Simulation summary

When MgGdGa (P-62m) is calculated with PBEsol (remark: doubtful), the D(E) averaged from about 0.2 eV below to about 0.2 eV above EF is 0.260 states/eV per atom and the degree of spin polarisation around EF is 5.85 %.
We ran LDA on ZrTiN2 (R-3m) and found that its D(E) averaged from about 0.2 eV below to about 0.2 eV above EF is 0.381 states/eV per atom and its ⟨vF⟩ is 6.992 10⁵ m/s.
We ran r2SCAN+rVV10 on L10 TiGa (at 3 GPa) and found that its D(E) averaged from about 0.2 eV below to about 0.2 eV above EF is 0.614 states/eV per atom and its ⟨vF⟩ is 4.699 10⁵ m/s.
When Sr2SnNbO6 (P4/mmm) is calculated with PBE, the D(E) averaged from about 0.2 eV below to about 0.2 eV above EF is 0.413 states/eV per atom.
We ran PBE on TaAl (P4/mmm) (+2% uniaxial strain along [001]) (remark: doubtful) and found that its D(E) averaged from about 0.2 eV below to about 0.2 eV above EF is 0.342 states/eV per atom.
When AlMoGeN (P-6m2) (at 1.5 GPa) is calculated with rev-vdW-DF2, the D(E) averaged from about 0.2 eV below to about 0.2 eV above EF is 0.504 states/eV per atom.
We ran WC on Ga2NP (P3m1) (+2% biaxial strain in the (0001) plane) and found that its D(E) averaged from about 0.2 eV below to about 0.2 eV above EF is 0.084 states/eV per atom.
When NbCu (R-3m) is calculated with PBE, the D(E) averaged from about 0.2 eV below to about 0.2 eV above EF is 0.857 states/eV per atom and the ⟨vF⟩ is 5.354 10⁵ m/s.